Simulation summary

Ga6Er (P4/nbm) by r²SCAN -> superconducting gap without 4f moments 0.17 meV, gap spread without 4f moments 150 %, London penetration depth without 4f moments 52 nm, coherence length without 4f moments 780 nm, Sommerfeld coefficient with phonon enhancement 4.1 mJ/(K² mol of formula units), states of both spins at Fermi level 0.16 per eV per atom
Ru2Sm3Ge4 (C2/m) by r²SCAN -> superconducting gap without 4f moments 0.056 meV, London penetration depth without 4f moments 85 nm, coherence length without 4f moments 1000 nm, Sommerfeld coefficient with phonon enhancement 12 mJ/(K² mol of formula units), states of both spins at Fermi level 0.41 per eV per atom, plasma energy 2.8 eV
InRhPr (P-62m) by r²SCAN -> superconducting gap without 4f moments 0.33 meV, gap spread without 4f moments 38 %, London penetration depth without 4f moments 75 nm, coherence length without 4f moments 150 nm, Sommerfeld coefficient with phonon enhancement 8.4 mJ/(K² mol of formula units), states of both spins at Fermi level 0.72 per eV per atom
GaPdNd (Pnma) by r²SCAN -> superconducting gap without 4f moments 0.30 meV, gap spread without 4f moments 20 %, London penetration depth without 4f moments 77 nm, coherence length without 4f moments 160 nm, Sommerfeld coefficient with phonon enhancement 7.0 mJ/(K² mol of formula units), states of both spins at Fermi level 0.60 per eV per atom
In2IrNd (Cmcm) by r²SCAN -> superconducting gap without 4f moments 0.14 meV, London penetration depth without 4f moments 61 nm, coherence length without 4f moments 490 nm, Sommerfeld coefficient with phonon enhancement 8.7 mJ/(K² mol of formula units), states of both spins at Fermi level 0.60 per eV per atom, plasma energy 4.0 eV
RhSmGe (Pnma) by r²SCAN -> superconducting gap without 4f moments 0.20 meV, gap spread without 4f moments 48 %, London penetration depth without 4f moments 81 nm, coherence length without 4f moments 260 nm, Sommerfeld coefficient with phonon enhancement 5.3 mJ/(K² mol of formula units), states of both spins at Fermi level 0.48 per eV per atom
GaNiEr (Pnma) by r²SCAN -> superconducting gap without 4f moments 0.11 meV, London penetration depth without 4f moments 66 nm, coherence length without 4f moments 530 nm, Sommerfeld coefficient with phonon enhancement 5.7 mJ/(K² mol of formula units), states of both spins at Fermi level 0.53 per eV per atom, plasma energy 3.7 eV
holmium tritelluride (Cmcm) by r²SCAN -> superconducting gap without 4f moments 0.26 meV, gap spread without 4f moments 68 %, London penetration depth without 4f moments 42 nm, coherence length without 4f moments 750 nm, Sommerfeld coefficient with phonon enhancement 2.9 mJ/(K² mol of formula units), states of both spins at Fermi level 0.19 per eV per atom
InPdPr (P-62m) by r²SCAN -> superconducting gap without 4f moments 1.4 meV, gap spread without 4f moments 35 %, London penetration depth without 4f moments 82 nm, coherence length without 4f moments 22 nm, Sommerfeld coefficient with phonon enhancement 17 mJ/(K² mol of formula units), states of both spins at Fermi level 1.16 per eV per atom
Sn3Pr (Pm-3m) by r²SCAN -> superconducting gap without 4f moments 1.3 meV, gap spread without 4f moments 16 %, London penetration depth without 4f moments 41 nm, coherence length without 4f moments 71 nm, Sommerfeld coefficient with phonon enhancement 12 mJ/(K² mol of formula units), states of both spins at Fermi level 0.56 per eV per atom
CoTbSi3 (I4mm) by r²SCAN -> superconducting gap without 4f moments 0.016 meV, London penetration depth without 4f moments 56 nm, coherence length without 4f moments 5700 nm, Sommerfeld coefficient with phonon enhancement 4.6 mJ/(K² mol of formula units), states of both spins at Fermi level 0.29 per eV per atom, plasma energy 4.1 eV
PtDySi (Pnma) by r²SCAN -> superconducting gap without 4f moments 0.17 meV, gap spread without 4f moments 53 %, London penetration depth without 4f moments 58 nm, coherence length without 4f moments 440 nm, Sommerfeld coefficient with phonon enhancement 4.4 mJ/(K² mol of formula units), states of both spins at Fermi level 0.41 per eV per atom